Computed values

Q: What does r2SCAN give for rhombohedral NaBiO2 [R-3m] (remark: doubtful: it includes the strain energy of another functional's geometry)?
A: The formation energy is -1.19 eV/atom.

Task: estimate the PBE result for hexagonal Ga2AsCl [P-6m2].
Answer: computed band gap 0.00 eV